{"compound": "CaMgSi₂O₆ (amorphous)", "system": "reaction Ca-O + NH3 → Ca-NH2 + H-O of one molecule with one Ca-O bond, at one 2.44 Å bond picked as typical, with the attacked Ca bonded to 5 O, and the leaving O to 1 Si, 1 Mg and 2 Ca at angles of 90°, 95° and 123° to the bond, before the molecule comes", "method": "r2SCAN+rVV10", "remark": "a learned potential made the glass", "Bader charge of the attacked Ca [e]": 1.65, "Bader charge of the leaving O [e]": -1.62}